Simulation summary

LDA on r²SCAN+rVV10 geometries gives a freestanding GaN thin film with (10-10) orientation and 6 cation layers derived from the wurtzite structure (P63mc) (1 Y_Ga in a bare 2×1 cell of 33 Å², dopants in the first cation layer) (remark: not checked against measurements) a solution energy (taking up rock-salt YN and giving off wurtzite GaN) of 0.327 eV per Y and a Δ(E_vac,near − E_vac,far) on doping (faces near to and far from the dopants) of -2.17 eV.